Fe2Pd(P2O7)2 in P21/c, #14 was studied in HSE, where its calculated smallest valence-to-conduction band separation at the same k-point equals 3.37 eV.
Within HSE, C14H13NO3S in P-1, #2 is found to have a calculated smallest valence-to-conduction band separation at the same k-point of 3.77 eV and a calculated band gap with SOC of 3.67 eV.